Simulation summary

HfCoFeSi₂ (space group I-4m2), neutral iron vacancy defect (v_Fe), vs. pure elements, 25 atoms/cell by MACE-MPA-0 (machine-learned potential) → formation energy 1.2 eV
Ti₂CaO₄ (space group Cmcm), aluminum at the titanium position (Al_Ti), 1-in-12 replacement by r²SCAN → lattice parameter a 3.070 Å, b-axis lattice constant 9.670 Å, cell parameter along the c axis 9.980 Å, average of the 6 shortest interatomic distances from the doping site 1.951 Å, atomic volume change ΔΩ/Ω0 -0.920 %
TaReSi (space group P-62m) by GGA-PBEsol → volume per atom 15 Å³ per atom
Cs2MgCdP2 (space group P-4m2), In substituting for Cd, 1 in 8 by GGA-PBEsol → substitutional energy 0.6 eV
palmierite-type Nb₂Ba₃O₈ (space group R-3m), erbium at the niobium position (Er_Nb), 1-in-4 replacement by GGA-PBEsol → substitutional energy 5.0 eV
PbPtAsO₆ (space group P312), neutral oxygen self-interstitial (Oᵢ), vs. pure elements, 27 atoms/cell by HSE (remark: doubtful: it includes the strain energy of another functional's geometry) → formation energy 1.4 eV
γ-TiAl (space group P4/mmm), Fe substituting for Al, 1 in 16 by optPBE-vdW → substitutional energy 0.6 eV
PtLaGe₃ (space group I4mm), (100) slab, slab thickness = 9.0 Å by HISS (remark: doubtful: it includes the strain energy of another functional's geometry) → γ_surf 0.9 J/m²
D024 Pt₃Ti (space group P6₃/mmc), cadmium at the platinum position (Cd_Pt) (site 1 of 2), 1-in-24 replacement by DFT-LDA → electronic DOS in a window of about ±0.4 eV centered on the Fermi energy 0.639 states/eV per atom
TlLiCl₄ (space group C2/m), nanosheet, number of layers: 3 by r²SCAN+D3(BJ) → cleaving energy 0.2 J/m²
In₆Zr₅Y (space group Immm), (001) slab, slab thickness = 20.0 Å by DFT-LDA → work function 4.2 eV
Ga₂AgCuSe₄ (space group I-4) by r²SCAN → volume per atom 23 Å³ per atom
L12 Rh₃V, bismuth at the rhodium position (Bi_Rh), 1-in-24 replacement by r²SCAN+rVV10 (remark: doubtful: the average over energy may be far from the value at the Fermi level itself, and can even change the other way) → electronic DOS in a window of about ±0.4 eV centered on the Fermi energy 0.748 states/eV per atom
InZn₃Ag₄Sr₂ (space group C222), mercury at the zinc position (Hg_Zn) (8-fold site), 1-in-9 replacement by PET-OMat-S (machine-learned potential) → substitutional energy -0.2 eV
ordered BaIn₂.₅Al₁.₅ (space group P-4m2), neutral aluminum vacancy defect (v_Al) (5-fold site), vs. pure elements, 30 atoms/cell by DFT-LDA (remark: doubtful: it includes the strain energy of another functional's geometry) → formation energy 1.0 eV
SnCd₉Se₈ (space group Cm), two solute atoms near each other by SOGGA → calculated E_LUMO − E_HOMO 0.157 eV